DFT results

| Compound | Functional | Remark | Result |
|---|---|---|---|
| AlH(CH3)Cl adsorbate on the Al/Rh-terminated RhAl(110) facet | rev-vdW-DF2 | - | shortest Al–Rh bond length between adsorbate and surface 2.51 angstrom; shortest bond from adsorbate Al to surface Al 2.85 angstrom; shortest Cl–Al bond length between adsorbate and surface 2.49 angstrom; shortest H–Rh bond length between adsorbate and surface 1.65 angstrom; d(Al–C) in the adsorbate 1.96 angstrom; d(C–H) in the adsorbate 1.10 angstrom |
| AlHF2 adsorbed on Rh(111) | rev-vdW-DF2 | a bond is so stretched that an adsorbate may be little more than its pieces | shortest Al–Rh bond length between adsorbate and surface 2.48 angstrom; shortest H–Rh bond length between adsorbate and surface 1.61 angstrom; d_max(Al-F) within the adsorbate 1.71 angstrom |